Computed values

Q: What does PET-MAD-S 1.6 (machine-learned potential) give for CdIn2SnO6 [R-3] (remark: without LO-TO splitting)?
A: The maximum zone-center phonon frequency (no LO-TO splitting) is 663 cm-1.

Task: estimate the AM05 result for cubic In<sub>4</sub>As<sub>3</sub>Bi [P-43m] (remark: without LO-TO splitting).
Answer: maximum zone-center phonon frequency (no LO-TO splitting) 194 cm-1

Q: What does PBEsol give for trigonal rubidium potassium cadmium antimonide RbKCd<sub>2</sub>Sb<sub>2</sub> [P-3m1] (remark: without LO-TO splitting)?
A: The maximum zone-center phonon frequency (no LO-TO splitting) is 168 cm-1.

Q: What does HSE06 give for MgTa2O6 [P42/mnm] (+0.8% uniaxial strain along [110]) (remark: without LO-TO splitting)?
A: The maximum zone-center phonon frequency (no LO-TO splitting) is 898 cm-1.